{"compound": "triclinic Cs4Cu3NiAs4", "space_group": "P1", "method": "r²SCAN+rVV10", "remark": "doubtful: it includes the strain energy of another functional's geometry", "CsCuAs–CsNiAs mixing energy (C2/m endmembers as reference) [meV atom⁻¹]": -1.888}